First-principles data

PBEsol on rescaled r2SCAN geometries gives (100) cleavage through a layer of substitutional Al on Cu sites in Cu [No. 225] (Γ_Al = 3.92 nm⁻² (1 per 4 primitive 2D cells), cell charge q = 0, cleaved between atomic planes spaced by 1.79 Å) (remark: not checked against measurements) a relaxed W_sep (total for the two surfaces) of 3.57 J m⁻². r²SCAN predicts that (100) cleavage through a layer of substitutional Ga on Mo sites in Mo [No. 229] (Γ_Ga = 2.52 nm⁻² (1 per 4 primitive 2D cells), cell charge q = 0, cleaved between atomic planes spaced by 1.58 Å) (remark: not checked against measurements; r2SCAN probably overstates the clean faces' magnetism) has a relaxed W_sep (total for the two surfaces) of 6.07 J m⁻².